Compound, Symmetry, System, Method, Remark, Result
CaIrNi, No. 12, "neutral Ni-on-Ir antisite defect (Ni_{Ir}), pure-element reservoirs, 36-atom supercell", mBEEF, doubtful: it includes the strain energy of another functional's geometry, formation enthalpy 0.60 eV
RuRh3, P63/mmc, "(10-10) surface, 9.3 Å film", r2SCAN, -, E_surf 2.47 J m⁻²